Simulation summary

Task: estimate the r²SCAN result for Zr6SnBi2 (P31m).
Answer: a 7.764 Å and lattice parameter c 4.088 Å

Task: estimate the BEEF-vdW result for the neutral Sc vacancy (8-fold site) in Sc<sub>4</sub>Rh<sub>2</sub>CuZn (R-3m) (cell size N<sub>atoms</sub> = 32).
Answer: D(E) averaged from about 0.4 eV below to about 0.4 eV above E<sub>F</sub> 0.706 states/eV per atom

Q: What does HSE give for a neutral Cr vacancy in CrCuAl2 (P4/mmm) (32-atom cell, from the pure elements) (remark: doubtful: it includes the strain energy of another functional's geometry)?
A: The formation enthalpy is 0.30 eV.

Q: What does HSE give for BaGeAs<sub>2</sub> (I-42d)?
A: The calculated energy band gap is 0.55 eV.

Task: estimate the GGA-PBEsol result for MoPt<sub>2</sub>Cu (110) (P4/mmm) (7.8 Å thick film).
Answer: surface energy γ 2.65 J/m^2

Task: estimate the GGA-PBEsol result for Co replacing Ag in AgNCO (R-3) (8.33% Co doping).
Answer: total spin magnetic moment of the cell 2 Bohr magnetons and maximum local spin moment 1.691 Bohr magnetons

Task: estimate the HISS result for Fe<sub>3</sub>RhCo<sub>2</sub> (110) (P4/mmm) (6.0 Å thick film).
Answer: D(E) averaged from about 0.2 eV below to about 0.2 eV above E<sub>F</sub> 0.155 states/eV per atom, spin polarization around the Fermi energy 36.77 % and maximum local spin moment 3.525 Bohr magnetons

Task: estimate the LDA result for Cu substituting for Zn (site 5 of 5) in MgZn7SSe7 (Cm) (7.14% Cu) (remark: doubtful).
Answer: total spin magnetic moment of the cell 0.365 Bohr magnetons and maximum local spin moment 0.107 Bohr magnetons